DFT results

Calculations on a Zn atom (bonded to 4 O; 3.81 Å from the defect) at an O vacancy (charge 0; the missing O was bonded to 1 In, 1 Ga and 2 Zn; nearest metals Zn at 1.4 Å, Zn at 1.7 Å, In at 2.3 Å, Ga at 2.7 Å and Ga at 3.1 Å) in amorphous InGaZnO4 (cooled at 3 K/ps) with r2SCAN (remark: not checked against measurements; a learned potential made the glass; includes a lasting rearrangement of the glass; with the core hole its sign may differ) yield an initial-state Zn 1s core-level shift (CLS) from the mean Zn binding energy in the defect-free film of 0.06 eV and a defect-induced initial-state shift in the Zn 1s binding energy of the same atom of 0.00 eV.